SG4 predicts that Ca2AuZn3 (R-3m) has a density of states N(E) averaged over approximately EF ± 0.2 eV of 0.522 states/eV per atom.
HLE16 predicts that ordered Mg0.4Hg0.6Te (#119) has a hole effective mass (harmonic mean over directions) of 0.278 m_0.
DD-r²SCANH gives AlLiO4Zn2 (#121) a calculated bandgap energy of 5.93 eV.
TPSS predicts that CsN3 (R-3m) (remark: doubtful) has a hole effective mass (harmonic mean over directions) of 2.742 m_0.
OFR2 predicts that TaSi (Pnma) (+1% uniaxial strain along [001], other dimensions held) has a density of states N(E) averaged over approximately EF ± 0.2 eV of 0.507 states/eV per atom, a strain energy of 1.899 meV/atom and a σ_uniaxial (tensile > 0) of 4.197 GPa.
DFT-LDA gives ordered Sn0.25Ge0.75 (#115) ((001) biaxial strain, ε = +1%) a volume of 25.9 Å³ per atom.
r2SCAN meta-GGA predicts that ordered CdS0.2Se0.2Te0.6 (#160) (remark: without LO-TO splitting) has a highest phonon wavenumber at q = 0 (without LO–TO splitting) of 270 1/cm.
WC predicts that CuLaMgZn (#216) has a volume of 20.4 Å³ per atom.
DFT-LDA gives S6Sn3Te2Ti (#156) a density of states N(E) averaged over approximately EF ± 0.4 eV of 0.286 states/eV per atom.
GAM gives GaTa3 (#123) a formation energy of -0.23 eV/atom.
r2SCAN meta-GGA gives TiPSe (Immm) (on the lattice of ZrPSe) an average nearest-neighbor distance of 2.633 Å and an average distance from the Ti site to its 8 nearest neighbors of 2.739 Å.
DFT-LDA predicts that As2CrHf (#164) ((0001) biaxial strain, ε = -1%) has a net spin moment of 0.00 μ_B/atom.
OFR2 gives Hf2InNb (#123) a density of states N(E) averaged over approximately EF ± 0.2 eV of 0.924 states/eV per atom.
PBEsol+DMFT gives Al4GaNi (#123) (lattice parameters set to NiAl4Si values) a maximum long-time d-shell magnetic moment in the paramagnetic phase of 0.000 Bohr magnetons, a max. d-shell μ_inst of 0.944 Bohr magnetons and a ratio of the quasiparticle effective mass to the band mass of 1.021.
DFT-LDA predicts that ordered Ba0.5Ca0.5F2 (#141) has a volume of 15.3 Å³ per atom.
PET-OMat-S (machine-learned potential) gives W2Mo4C5Si (P3m1) a single-crystal elastic constant C44 of 201.7 GPa, a ν_VRH of 0.245, a longitudinal sound speed in the polycrystalline material of 7.425 km/s, a vt (polycrystal) of 4.315 km/s and a Debye temperature from elastic constants of 637.8 K.
DFT (PBEsol) gives NaBaAgSnS4 (I-4) (remark: without LO-TO splitting) a highest phonon wavenumber at q = 0 (without LO–TO splitting) of 342 1/cm.
DFT (PBEsol) gives Al2As2InN (#119) (ε_biax = +3% in the (001) plane, all other strains zero) a strain energy of 21.58 meV/atom and a mean in-plane normal stress in the tension-positive convention of 5.758 GPa.
DFT (PBEsol) predicts that Cl2CuK (#122) ((001) biaxial strain, ε = -0.75%) has a static relative permittivity of 9.0.
MACE-MPA-0+D3(BJ) (machine-learned potential) gives La2NaO6Ta (#146) a formation energy of -3.29 eV/atom.
SOGGA predicts that BaSr2GaO (P4/mmm) has a density of states N(E) averaged over approximately EF ± 0.2 eV of 0.782 states/eV per atom, a Hill-averaged shear modulus GH of 25.19 GPa, an E_Hill of 62.71 GPa, a single-crystal elastic constant C11 of 70.97 GPa, a single-crystal elastic constant C12 of 37.41 GPa and a single-crystal elastic constant C13 of 18.32 GPa.
HSE06 hybrid DFT gives MgNiO2 (#141) (remark: not the ground state) a largest atomic spin magnetic moment of 1.749 Bohr magnetons.
HSE06 hybrid DFT gives Hf3TiC4 (Pm-3m) a bulk modulus of 249 GPa.
DFT (PBEsol) gives Bi4Pd3PtSc4 (#215) (lattice parameters set to Gd4Pd3PtBi4 values) an average nearest-neighbor distance of 2.858 Å and an average distance from the Sc site to its 4 nearest neighbors of 2.889 Å.
HSE06 hybrid DFT gives Br3K2Na (#139) a calculated bandgap energy of 5.37 eV.
r2SCAN meta-GGA gives In2O5SeSr3 (#123) a formation energy of -2.32 eV/atom.
HSE06 hybrid DFT predicts that Hf2IrTa (#123) (lattice parameters set to Hf2TaNi values) has a density of states N(E) averaged over approximately EF ± 0.2 eV of 0.729 states/eV per atom and a ⟨vF⟩ of 3.756 10⁵ m/s.
BLYP gives Pb3S3TeZn (#160) (remark: doubtful: it relaxed to a cell whose proportions differ from the given one's by over 8%) a min. optical phonon freq. at Γ (imag. as negative) of 30.55 1/cm.
LAK predicts that ordered ZnSe0.25Te0.75 (#115) has a calculated bandgap energy of 1.90 eV.
HSE06 hybrid DFT gives MgHfPd2 (Fm-3m) (+3% biaxial strain in the (111) plane) a min. optical phonon freq. at Γ (imag. as negative) of 74.31 1/cm.
r²SCAN+D3(BJ) predicts that Hf2S6Sn (#12) has an electron effective mass m* of 0.60 m_0.
revM06 predicts that N2PbSr (#122) has a calculated lowest direct bandgap of 2.654 eV.